Formula  Symmetry  Case  Functional  Remark  Result
monoclinic Cd₄Zn₂Se₃Te₃  Cm, #8  -  PBE+D3  -  effective mass of electrons 0.06 m₀
rhombohedral Sn₂CO  R3̄m, #166  -  DFT (PBEsol)  -  formation enthalpy 0.19 eV atom⁻¹
monoclinic Sn₄SSeTe₂  P2/m, #10  -  DFT (PBE)  doubtful  isotropic shear modulus μ (Hill approximation) 27.93 GPa; E_VRH 69.63 GPa; polycrystalline Poisson's ratio ν (Hill average) 0.247; longitudinal sound velocity vl (polycrystalline) 3.740 km/s; polycrystalline transverse sound velocity 2.169 km/s; Debye characteristic temperature from elastic data 232.2 K
PbSnO₂  -  ultrathin sheet, uniaxially strained in-plane by +2%, normal to a shortest lattice vector  hybrid DFT (HSE06)  -  theoretical E_gap 3.25 eV
GaS  -  sheet, -0.75% uniaxial strain in its plane, at right angles to a shortest lattice vector  GLLB-SC  -  theoretical minimum direct band gap 4.624 eV
Pb₃SO₆  -  ultrathin sheet  GLLB-SC  -  effective mass of electrons 0.60 m₀
orthorhombic FeNbO₄  Cmmm, #65  -  DFT (r2SCAN)  not the ground state  maximum spin magnetic moment on a single atom 4.098 μB
monoclinic HfSnCl₈  P2, #3  -1.5% strain applied along the [100] axis  DFT (PBE)  doubtful  direction-averaged hole mass mh (harmonic mean) 2.470 m₀
In4AlSb5  R3m  -  SevenNet-l3i5 (machine-learned potential)  -  compression modulus 38 GPa
CuAlO2  P3m1  -  DFT (PBEsol)  -  average Fermi velocity 1.150 10⁵ m/s
monoclinic Ag₅NiSn₂  Pm, #6  -0.5% (100) biaxial strain  DFT (PBE)  -  volume 18.6 Å³ per atom
tetragonal Li₆CdO₄  P4₂/nmc, #137  -  SCAN  -  direction-averaged hole mass mh (harmonic mean) 1.868 m₀